hybrid DFT (HSE06) predicts that an O vacancy with 2 Al in place of 2 Hf beside it near the interface of amorphous HfO2 on amorphous InGaZnO4 (5.7 Å into the amorphous HfO2 from interface 1) (remark: one site in one model; a metastable level; the defect moves or rebonds away from this site; includes a wider rearrangement of the stack; involves a charge at which the stack's own anions bond to each other; this method missed its lab check) has a transition level above valence band of amorphous InGaZnO4 (+3/+2) of 1.95 eV.

HISS predicts that an O vacancy near the interface of GeO2 on Ge(111) (4.7 Å into the amorphous GeO2 from interface 1, at a site bonded to 2 Ge, Fermi level at the VBM of Ge, against O2 molecules) (remark: one site in one model; not checked against measurements) has a formation energy (charge +2) of 5.03 eV, a formation energy (charge +1) of 4.89 eV and a formation energy (charge 0) of 3.32 eV.

rev-vdW-DF2//r²SCAN+rVV10 predicts that the reaction N-TiF3* + NH3 → N-TiF2(NH2)* + HF (co-reactant's ligand exchange; following N-H* + TiF4 → N-TiF3* + HF; the grafted Ti is bonded to one N of the surface) on TiN(111), with a full layer of NH in the places of the next N (0.93 nm² cell) (remark: r2SCAN+rVV10 missed its lab check on barriers) has an activation barrier (from the adsorbed state) of 1.18 eV, a transition-state energy (relative to the separated reactants) of 0.77 eV, a reverse barrier (from the adsorbed products) of 0.13 eV and an overall barrier (largest rise from any state to a later one, desorption included) of 1.68 eV.

harmonic transition-state theory on rev-vdW-DF2 predicts that the decomposition of AlH(CH3)2* to AlH(CH3)* + CH3* on PF3-covered Al/Ni-terminated NiAl(110) at 3.2 PF3/nm² (periodic surface cell of 0.94 square nanometres) (remark: this method missed its lab check on clean surfaces' barriers) has a log10 of the forward rate constant in s⁻¹ (200 °C) of 9.1, a log10 of the forward rate constant in s⁻¹ (300 °C) of 9.7, a log10 of the forward rate constant in s⁻¹ (400 °C) of 10.2, a log10 of the backward rate constant in s⁻¹ (300 °C, per site at unit coverages) of 8.0 and a log10 of the reaction probability per collision from the gas (300 °C, if the layer doesn't block it) of 0.0.

harmonic transition-state theory on optB88-vdW//rev-vdW-DF2 predicts that scission of surface-bound SiI3OCH(CH3)2 into surface-bound CH3CH(CH3)O and SiI3 on the Si/Ti termination of Ti5Si3(0001) (remark: the same calculation in rev-vdW-DF2 missed its lab check on barriers; the program warned about an electronic state; it probably has a faster way to split; further bonds break past the saddle) has a log10 of the backward rate constant in s⁻¹ (300 °C, per site at unit coverages) of -9.0 and a log10 of the reaction probability per collision from the gas (300 °C) of 0.0.

rev-vdW-DF2 predicts that CH3OH(ads) → CH3(ads) + OH(ads) on Ir(211) at an acac precoverage of 1.6 nm⁻² (1.82 nm² cell, acac: acetylacetonate) (remark: this method missed its lab check on clean surfaces' barriers; the layer has a lower arrangement that the search missed; the barrier may be too high, as the path starts above the reactants' lowest state; the search may have missed a lower arrangement of the layer; the clean surface's cell may differ in width) has an energy of the transition state less that on the clean surface, both relative to the gas of 0.14 eV.

hybrid DFT (HSE06) predicts that interstitial Si in MgZn3Se4 in P-43m (an ordered alloy) (remark: a lower state may be missing; this method missed its lab check) has a lowest stable charge of 0.00 e.

rev-vdW-DF2//r²SCAN+rVV10 gives the (100) surface of Si0.5Ge0.5, reconstructed p(2×2) with buckled dimers and initially bare, after adsorbing 9.8 O per square nanometre (in-plane supercell area: 1.23 nm2) (remark: a rebuilt layer, which a real surface needn't reach; one random arrangement of the alloy; r2SCAN+rVV10 missed its lab check on level shifts) a shift of the vacuum level from the unmodified surface (against the potential deep in the slab) of -0.55 eV.

hybrid DFT (HSE06) gives the vacancy-Al pair (Vac_O–Al_Sc) in C-type scandium(III) oxide (most stable geometry for each charge state) (remark: not checked against measurements) a relaxation volume (charge +2, Fermi level at the valence band top) of -5.0 Å³, a relaxation volume (charge +2, Fermi level at the conduction band bottom) of -2.4 Å³, a slope of the formation energy with tensile biaxial strain in the (001) plane (charge +2, Fermi level at the valence band top, minimum over orientations) of 52 meV/%, a slope of the formation energy with tensile biaxial strain in the (001) plane (charge +2, Fermi level at the valence band top, maximum over orientations) of 74 meV/%, a slope of the formation energy with tensile strain under uniaxial stress along [110] (charge +2, Fermi level at the valence band top, minimum over orientations) of -25 meV/% and a slope of the formation energy with tensile strain under uniaxial stress along [110] (charge +2, Fermi level at the valence band top, maximum over orientations) of 76 meV/%.

G0W0@ωB97X-D3(BJ)//ωB97X-D3(BJ) gives gaseous SrH2 (name: strontium dihydride) (remark: not checked against measurements) a binding energy of occupied level 2 (counted from the highest, with levels of like energy grouped) of 8.5 eV.

HISS gives Mo on the Ga site in beta-gallia in C2/m (Ga sublattice position coordinated by 6 O atoms, mean separation 2.00 Å, total spin magnetization 2 μB (charge state +1), 3 μB (charge state 0)) (remark: the host also self-traps holes; such values missed their lab check) a vertical emission energy if radiative (hole capture at charge 0) of 2.51 eV and a vertical photoionization energy (hole release from charge +1) of 4.67 eV.

r²SCAN with HSE06 band edges predicts that Co on Nb's site in ferroelectric LiNbO3 in R3c (in the growth that favours it most, with chemical potentials relative to the elements of -1.87 eV for Co and -7.72 eV for Nb) (remark: not checked against measurements) has a formation energy with Fermi level at valence band top (charge +6) of -3.07 eV, a formation energy with Fermi level at valence band top (charge +3) of -0.89 eV, a formation energy with Fermi level at valence band top (charge +2) of 0.65 eV, a formation energy with Fermi level at valence band top (charge +1) of 1.70 eV, a formation energy with Fermi level at valence band top (charge 0) of 3.30 eV and a formation energy with Fermi level at valence band top (charge -1) of 5.11 eV.

r²SCAN+rVV10 predicts that methanol on the bare TaC(100) surface (molecular adsorption, coverage 0.78 nm⁻²) has a shortest bond from adsorbate O to surface Ta of 2.31 Å, a largest change in C-O bond length on adsorption of 0.019 Å, a largest change in O-H bond length on adsorption of 0.008 Å and a largest change in C-H bond length on adsorption of -0.004 Å.

DD-PBE0 on HSE06 geometries gives a S-vacancy complex (Vac_Ge–S_Ge) in germanium-I (at the measured lattice, charge +1, spin 1/2, about Cs symmetry, nucleus: Ge with 4 Ge at 2.44 to 2.48 Å, 5.85 Å from the atom with the most spin, mean of 2 alike) (remark: probably depends on the cell's size; sensitive to the k-mesh) a net spin on the atom (in its Voronoi cell) of 0.035 electrons.

DFT (r2SCAN) gives the C vacancy at the C core of the basal 90° Shockley partial in SiC in P63mc (4H polytype, Burgers vector 1/3⟨1-100⟩, line along ⟨11-20⟩, glide plane (0001), core structure: glide set, with the single-period reconstruction, one defect per 12.3 Å of line) (remark: this method missed its lab check in Si; may include the metastable core's own relaxation) a binding energy to the dislocation (positive if they attract, Fermi level 0.51 eV above the valence band) of 2.64 eV and a binding energy to the dislocation (positive if they attract, Fermi level 2.07 eV above the valence band) of 4.29 eV.

r²SCAN+rVV10 gives the etch step *AlCl + Cl2(g) → *AlCl-Cl + Cl (on 1 Al), where Cl is shared with Al (Cl2 splitting its Cl-Cl bond; once the site has reacted with 1 Cl2) on clean AlN(10-10) surface (lateral cell size: 0.93 nm²) (remark: the saddle covers only a later part of the step) a change in the cell's outward dipole (at the transition state, from the surface before the step) of -0.27 e Å.

r²SCAN+rVV10 gives W single atom on pristine 1T-phase PtSe2 monolayer, free-standing (remark: not checked against measurements; at its deepest site the atom has taken the place of one Pt, which it pushed off) a barrier to pass through the sheet from its deepest site of 1.06 eV.

hybrid DFT (HSE06) gives interstitial Ag in orthorhombic antimony(III) selenide in Pnma (remark: a lower state may be missing; less sure for a partly filled d or f shell; a charge may not be stable; this method missed its lab check) a transition level above valence band (+3/+1) of 0.28 eV and a transition level below conduction band (+3/+1) of 1.17 eV.

r²SCAN+rVV10 gives polar orthorhombic (Pca21) Hf0.5Zr0.5O2 with Lu on 6.25% of the cation sites and compensating vacancies on 1.56% of the O sites (clamped to the polar phase's (111) plane at +2% biaxial strain, in its own lowest orientation, one quasi-random Hf15Zr15Lu2O63 cell) (remark: not checked against measurements) an energy relative to the polar Pca21 film of 0.0 meV per formula unit.

r²SCAN ΔSCF on r²SCAN+rVV10 geometries gives a surface Ta atom (bonded to 10 Ta, and to 3 C of the adsorbate; 0.2 Å above the adsorbate-free surface's top heavy atom) beside the adsorbed product of the step RuCp2 → Ru(C5H5)* + C5H5* on bare (110)-oriented tantalum surface (coverage = 0.81/nm2) (remark: its lab check passed, but had no case like this; the product may have lower forms) a core-level Ta 4f7/2 binding energy (from the Fermi level, calibrated to one measured line) of 22.05 eV, a core-level Ta 4f7/2 binding-energy shift (relative to the substrate's own line) of 0.48 eV, an initial-state part of the Ta 4f7/2 shift (relative to the substrate's own line) of 0.48 eV and a final-state (screening) part of the Ta 4f7/2 shift (relative to the substrate's own line) of 0.00 eV.

DFT (r2SCAN) predicts that Cd on In's site next to P on In's site in zinc-blende InP in F-43m (charge +1) (remark: such values missed their lab check, which had only other elements; one k-point can split like atoms by about 0.3 eV) has an initial-state P 2p binding-energy shift from the perfect crystal (one atom 4.1 Å from the defect's centre) of 1.12 eV, an initial-state P 2p binding-energy shift from the perfect crystal (one atom 4.4 Å from the defect's centre) of -0.12 eV, an initial-state In 3d binding-energy shift from the perfect crystal (one atom 4.6 Å from the defect's centre) of 0.44 eV and an initial-state In 3d binding-energy shift from the perfect crystal (mean over 4 atoms 5.5 Å from the defect's centre) of 0.46 eV.

DFT (r2SCAN) gives InGaZnO4 (R3m) with Sb on 25% of the Ga sites (3.1×10²¹ cm⁻³) (crystal with Ga and Zn in separate layers, periodic array of neutral dopants, at the undoped r2SCAN lattice, site symmetry m, no spin-orbit coupling) (remark: not checked against measurements) a shift of the valence band edge on doping (aligned at the host's cores) of -0.032 eV, a spectral weight kept by the valence band edge of 79 %, a share of the valence band edge on Sb of 2.0 %, a shift of the conduction band edge on doping (aligned at the host's cores) of 0.929 eV, a spectral weight kept by the conduction band edge of 63 % and a share of the conduction band edge on Sb of 9.6 %.

DFT (r2SCAN) gives N on O's site next to N on O's site in HfO2 in Pca21 (in its lowest form at each charge) (remark: the spin is unsure; its two charges lie on unlike sites or axes; not checked against measurements) a transition level above valence band (+3/+2) of 1.22 eV, a pressure coefficient of the transition level's height above the valence band (+3/+2) of -26 meV/GPa and a pressure coefficient of the transition level's depth below the conduction band (+3/+2) of 37 meV/GPa.

hybrid DFT (HSE06) gives N on O's site near the interface of amorphous SiO2 on amorphous InGaZnO4 (model 2) (3.5 Å into the amorphous InGaZnO4 from interface 1) (remark: one site in one model; a metastable level; the glass itself may hold the carrier; includes a wider rearrangement of the stack; an unsure charge correction; this method missed its lab check) a transition level above valence band of amorphous InGaZnO4 (+3/+1) of 2.47 eV.

r²SCAN ΔSCF on r²SCAN+rVV10 geometries gives a Si atom (bonded to 4 C) of intact adsorbed SiMe4 on clean β-Si3N4(0001) surface (coverage = 0.67/nm2) (remark: not checked against measurements; the surface is metastable, as it has a lower form; at best metastable, as a reacted form is lower) a core-level Si 2p3/2 binding-energy shift (relative to Si bonded to 4 C in gaseous SiMe4) of 0.96 eV, an initial-state part of the Si 2p3/2 shift (relative to Si bonded to 4 C in gaseous SiMe4) of 2.16 eV and a final-state (screening) part of the Si 2p3/2 shift (relative to Si bonded to 4 C in gaseous SiMe4) of -1.20 eV.

DFT (PBEsol) predicts that a single Ir adatom on monolayer 1T-HfSe2 (remark: the same calculation in r2SCAN+rVV10 missed its lab check on barriers) has a hopping diffusion barrier in the easiest direction of 0.621 eV.

hybrid DFT (HSE06) gives Ni on the Mg site in ordered Mg0.5Zn0.5Se in P-4m2 (ordered phase of the alloy) (remark: this method missed its lab check on levels) an emission width at 300 K (hole capture at charge -1) of 0.28 eV.

RPBE//r²SCAN+rVV10 predicts that the reaction O(g) → O(surface) on bare Nb(110) following oxygen adsorption, 9.8 × 10¹⁴ cm⁻² O added (in-plane supercell area: 0.92 nm2) (remark: r2SCAN+rVV10 missed its lab check) has a mean reaction energy (from zero up to this coverage) of -7.11 eV.

HSE06 on r²SCAN geometries gives an extra Ti atom in amorphous Al2O3 (charge +3, Fermi level at mid-gap, mean over cells' lowest sites) (remark: not checked against measurements; a learned potential made the glass) a solution energy (against a free Ti atom) of -6.74 eV.

a collision-limit estimate on PBE0-D3(BJ) predicts that the gas-phase reaction AlMeCl2(NMe3) → AlMeCl2 + NMe3 (remark: not checked against measurements) has a log10 of an upper bound on the high-pressure rate constant in s⁻¹ (200 °C) of 2.3, a log10 of an upper bound on the high-pressure rate constant in s⁻¹ (300 °C) of 5.2 and a log10 of an upper bound on the high-pressure rate constant in s⁻¹ (400 °C) of 7.3.

PBEsol on HSE06 geometries gives the Mg-Cd pair (Mg_Ga–Cd_Ga) in hexagonal gallium mononitride (charge -1, spin 1/2, about Cs symmetry, nucleus: Ga with 4 N at 1.92 to 1.97 Å, 4.43 Å from the atom with the most spin, mean of 2 alike) a quadrupole coupling eQVzz/h of ⁶⁹Ga of -9.71 MHz and a net spin on the atom (in its Voronoi cell) of 0.001 electrons.

ωB97M-V//ωB97X-D3(BJ) predicts that the gas-phase protolysis MnCp2 + CH3C(O)OH → Mn(CH3C(O)O)Cp + CpH (remark: this method missed its lab check on activation energies; a ground state's spin is unsure) has an activation enthalpy at 298 K (from separated reactants, sextet path) of -1.2 kJ/mol.